{"compound": "amorphous Ta2O5 with 4.7 OH per nm²", "system": "reaction O-H* + HfCpCl3 → O-HfCl3* + CpH (HfCpCl3 = trichloro(cyclopentadienyl)hafnium), 1.27 nm² cell", "method": "HSE06-D3(BJ)//r2SCAN+rVV10", "remark": "r2SCAN+rVV10 missed its lab check on barriers; includes a surface proton's move; one patch of a glass that a learned potential made; other bonds change too; the slab has a lower form", "transition-state energy relative to the adsorbed state [eV]": 1.44}
{"compound": "amorphous In-Ga mixed oxide with a molar In-to-Ga ratio of 3:1", "system": "In atom (bonded to 6 O; 3.54 Å from the defect) at interstitial H (charge -1; as a hydroxyl; nearest metals In at 2.6 Å, In at 2.6 Å, In at 2.6 Å, In at 2.8 Å and In at 3.1 Å)", "method": "r2SCAN", "remark": "such values missed their lab check, which had only other elements; a learned potential made the glass; it may ionize in a larger cell; metals trap two of the electrons, and in HSE06 such forms are almost never as stable as charge +1; includes a lasting rearrangement of the glass; the sign means little, as η is near 1", "C_Q(¹¹⁵In) [MHz]": -202, "η (EFG)": 0.94}
{"compound": "the reaction CHCHC* → CHC* + CH* on Ru(0001)", "method": "r2SCAN+rVV10//rev-vdW-DF2", "remark": "not checked against measurements", "ΔE_rxn (species adsorbed separately) [eV]": -0.38}
{"compound": "amorphous In-Ga mixed oxide with a molar In-to-Ga ratio of 1:2", "system": "In atom (neighbours O at 2.12, 2.15, 2.16 and 2.26 Å; H at 1.77 Å; nearest metal Ga at 2.99 Å; 1.77 Å from the defect) at interstitial H (charge -1; as H on metal; nearest metals In at 1.8 Å, Ga at 1.9 Å, Ga at 3.2 Å, In at 3.3 Å and Ga at 3.7 Å)", "method": "r2SCAN", "remark": "such values missed their lab check, which had only other elements; a learned potential made the glass; usually not the lowest form at this charge", "C_Q(¹¹⁵In) [MHz]": -211, "η (EFG)": 0.55}
{"compound": "hydrogen-terminated Si(001)-2×1 surface", "system": "reaction SiH2(g) + H* → SiH3* (insertion in a surface bond) at a surface Si atom, 2.36 nm² cell", "method": "r2SCAN+rVV10", "remark": "not checked against measurements; a structure isn't fully relaxed", "reaction energy relative to the separated reactants [eV]": -2.98}
{"compound": "monoclinic AgMo₆Te₆", "space_group": "#12", "system": "r2SCAN structure, axes b < c < a", "method": "r2SCAN + Boltzmann transport with a constant mean free path", "remark": "not checked against measurements; without dispersion, so weakly bound layers or chains may lie too far apart", "three-axis-averaged transverse orbital Δρ/ρ(0) at Bℓ = 100 T nm (ℓ the mean free path) [%]": 0.55, "three-axis-averaged transverse orbital Δρ/ρ(0) at Bℓ = 1000 T nm (ℓ the mean free path) [%]": 26, "orbital contribution to the longitudinal magnetoresistance at Bλ = 100 T nm, averaged over x, y and z [%]": 0.30, "orbital contribution to the longitudinal magnetoresistance at Bλ = 1000 T nm, averaged over x, y and z [%]": 12}
{"compound": "dissociation of adsorbed SiClN(CH₃)₂ into SiN(CH₃)₂* and Cl* on Si-terminated t-WSi₂(112) (tetragonal)", "method": "harmonic transition-state theory on RPBE//rev-vdW-DF2", "log10 of the forward rate constant in s⁻¹ at 200 °C": 8.6, "log10 of the forward rate constant in s⁻¹ at 300 °C": 9.3, "log10 of the forward rate constant in s⁻¹ at 400 °C": 9.8, "log10 of the reverse rate constant in s⁻¹ at 300 °C, per site at unit coverages": 6.2}
{"compound": "a-In-Ga-Zn-O (In:Ga:Zn = 1:3:2) containing an H_i defect", "system": "Fermi level at the conduction band minimum, against ½H2", "method": "r2SCAN", "remark": "a learned potential made the glass; the activation energy is too high, to judge by measurements", "std. dev. over samples of the combined lowest formation energy and long-range migration barrier, charge +1 [eV]": 0.06}